First-principles data

ZnSiO3 (zinc metasilicate) (Ibam), manganese dopant on a silicon site, 1 in every 8 substituted
functional: PBEsol
total spin magnetic moment of the cell: 3 μB
largest single-site spin moment (m_max): 2.279 μB

RbIn5S8 (C2/m), iodine dopant on a sulfur site (site 4 of 4), 1 in every 16 substituted
functional: r²SCAN
a-axis length: 19.61 Å
b: 3.881 Å
lattice constant c: 9.709 Å
average distance from the dopant site to its 3 nearest neighbors: 3.089 Å
ΔV_atom/V_atom: 4.844 %

beta-gallium(II) selenide, chromium dopant on a gallium site, 1 in every 16 substituted
functional: rev-vdW-DF2
remark: doubtful
substitutional energy: 1.80 eV

InAl2P3 (P3m1), neutral vacant phosphorus site (site 4 of 6), 48-atom host supercell
functional: AM05
remark: doubtful: the moment doesn't fit the electron count, so bands are partly filled on this k-mesh
calculated HOMO-LUMO gap: 0.000 eV

Hf2TiSe6, sheet
functional: HISS
electron affinity (EA): 5.00 eV

Ag4CdHgSi2Se2Te6 (Cm)
functional: HSE06
V/N: 30.2 A^3/atom

Pt4Cu(110) (I4/m), d_slab = 4.3 Å
functional: LDA
remark: doubtful: it includes the strain energy of another functional's geometry
surface energy per unit area: 2.98 J m-2

V4AlC2 (Cmcm), boron dopant on a carbon site, 1 in every 12 substituted
functional: HSE06
substitutional energy: 0.54 eV